According to DFT-r2SCAN, the (112̄0) face of MgSc₄AgZn₂ (R3̄m, rhombohedral) (film thickness 9.6 Å) has a DOS within ~0.2 eV of EF of 0.987 states/eV per atom.
According to optB88-vdW, the (101̄0) face of CoAl₅ (P3̄m1, trigonal) (film thickness 12.1 Å) has a DOS within ~0.2 eV of EF of 0.584 states/eV per atom, a spin polarisation of the electronic states near the Fermi level of -6.36 % and a largest local magnetic moment (spin contribution) of 0.609 Bohr magnetons.
At the DFT-PBEsol level, a (100)-oriented film of Au₂Ag₃ (approximately 10 Å thick, with Cd on the outermost Ag sites) (remark: doubtful) shows a DOS within ~0.2 eV of EF of 0.310 states/eV per atom.
At the r²SCAN+SOC level, the (1 0 0) face of Ag₂In₃Sn₂ (C2/m, monoclinic) (film thickness 8.3 Å) (remark: doubtful) shows a DOS within ~0.2 eV of EF of 0.366 states/eV per atom.
According to AM05, the (10-10) surface of BaLa3 (R-3m) (10.8 Å film) has a DOS within ~0.2 eV of EF of 1.684 states/eV per atom.
At the DFT-r2SCAN level, CrCo3 (Pm-3m) (remark: doubtful: the cells may be in different spin or electronic states, so their differences needn't come from the stated change) shows a DOS within ~0.2 eV of EF of 1.198 states/eV per atom, a spin polarisation of the electronic states near the Fermi level of -19.56 % and a largest local magnetic moment (spin contribution) of 1.190 Bohr magnetons.
At the MS-B86bl level, a (100) film of HfPt2Cu (about 8 Å thick ({110} on the underlying tetragonal axes), with Ag for the outermost Cu) shows a DOS within ~0.2 eV of EF of 0.769 states/eV per atom.
At the DFT-r2SCAN level, the (112̄0) face of In₂CuAu₃Sn₃ (P3m1, trigonal) (film thickness 4.6 Å) (remark: doubtful) shows a DOS within ~0.2 eV of EF of 0.424 states/eV per atom.
At the DFT-PBEsol level, the (112̄0) face of Y₄SnC₂Bi (P6̄m2, hexagonal) (film thickness 5.4 Å) shows a DOS within ~0.2 eV of EF of 0.672 states/eV per atom.
At the r²SCAN+rVV10 level, NbIrCo (P6₃/mmc, hexagonal) shows a DOS within ~0.2 eV of EF of 0.744 states/eV per atom.
According to HISS, the (101̄1) face of Ag₂CuAl₂ (R3̄m, rhombohedral) (film thickness 4.9 Å) has a DOS within ~0.2 eV of EF of 0.252 states/eV per atom.
According to HSE12+SOC, the (110) surface of W3MoCr2 (P4/mmm) (8.6 Å film) has a DOS within ~0.2 eV of EF of 0.488 states/eV per atom.
According to DFT-HSE06, the (001) surface of La2Ni3Si2 (C2/m) (11.9 Å film) has a DOS within ~0.2 eV of EF of 0.476 states/eV per atom.
At the DFT-PBEsol level, the (100) surface of Pd2TeSe2S (P21) (12.2 Å film) shows a DOS within ~0.2 eV of EF of 0.378 states/eV per atom.
At the WC level, the (1 0 0) face of Cu₅Sn (Cmmm, orthorhombic) (film thickness 3.8 Å) shows a DOS within ~0.2 eV of EF of 0.348 states/eV per atom.
At the rev-vdW-DF2 level, the (0001) face of La₂Pd₆P (R3̄m, rhombohedral) (film thickness 17.0 Å) shows a DOS within ~0.2 eV of EF of 0.509 states/eV per atom.
At the DFT (LDA) level, Nb5Mo4 (P-3m1) shows a DOS within ~0.2 eV of EF of 0.628 states/eV per atom.
According to DFT-PBEsol, the (1 1 1) face of Zr₂Ir₆B (Fm3̄m, cubic) (film thickness 18.6 Å) has a DOS within ~0.2 eV of EF of 0.414 states/eV per atom.
At the LDA (VWN) level, the (0 0 1) face of Zr₃Sn (Cmcm, orthorhombic) (film thickness 10.3 Å) shows a DOS within ~0.2 eV of EF of 1.335 states/eV per atom.
According to DFT-r2SCAN, the (110) surface of TiNbMoZn (P4mm) (4.6 Å film) has a DOS within ~0.2 eV of EF of 0.928 states/eV per atom.
According to DFT-HSE06, the (0 0 1) face of Co₂Al₃ (I4/mmm, tetragonal) (film thickness 14.1 Å) has a DOS within ~0.2 eV of EF of 0.207 states/eV per atom, a spin polarisation of the electronic states near the Fermi level of 26.38 % and a largest local magnetic moment (spin contribution) of 1.098 Bohr magnetons.
According to DFT-PBEsol, the (1 0 0) face of ZrCoSi (Pnma, orthorhombic) (film thickness 16.0 Å) has a DOS within ~0.2 eV of EF of 0.775 states/eV per atom.
At the r²SCAN+SOC level, YScIr (P6̄2m, hexagonal) shows a DOS within ~0.2 eV of EF of 1.105 states/eV per atom.
According to DFT-r2SCAN, the (1 0 0) face of TiTaMo₃ (Fmm2, orthorhombic) (film thickness 9.5 Å) has a DOS within ~0.2 eV of EF of 1.076 states/eV per atom.
At the PBEsol+SOC level, TaNbMoMn (P4mm, tetragonal) shows a DOS within ~0.2 eV of EF of 0.715 states/eV per atom.
At the DFT-HSE06 level, the (112̄0) face of TiNb₃C₃ (R3m, rhombohedral) (film thickness 7.7 Å) (remark: doubtful: the k-mesh, or the interpolation on it, may be too coarse) shows a DOS within ~0.2 eV of EF of 0.419 states/eV per atom.
According to DFT-r2SCAN, the (112̄0) face of Ta₂W₂Mo (R3̄m, rhombohedral) (film thickness 9.0 Å) has a DOS within ~0.2 eV of EF of 0.681 states/eV per atom.
At the DFT-HSE06 level, the (101) surface of IrAuSn4 (P4/mmm) (11.3 Å film) shows a DOS within ~0.2 eV of EF of 0.329 states/eV per atom.
At the DFT-HSE06 level, the (0 0 1) face of TaNiGe (Pnma, orthorhombic) (film thickness 14.2 Å) shows a DOS within ~0.2 eV of EF of 0.464 states/eV per atom.
At the DFT-PBEsol level, the (1 1 0) face of Ir₄Zn₅ (I4/mmm, tetragonal) (film thickness 5.6 Å) shows a DOS within ~0.2 eV of EF of 1.202 states/eV per atom.
At the DFT-r2SCAN level, the (101̄0) face of Sc₃Zn₄Si₂ (P6̄2m, hexagonal) (film thickness 11.1 Å) shows a DOS within ~0.2 eV of EF of 0.354 states/eV per atom.
According to DFT (LDA), the (1 0 0) face of WTiSi₂ (Pmn2₁, orthorhombic) (film thickness 4.0 Å) has a DOS within ~0.2 eV of EF of 0.901 states/eV per atom.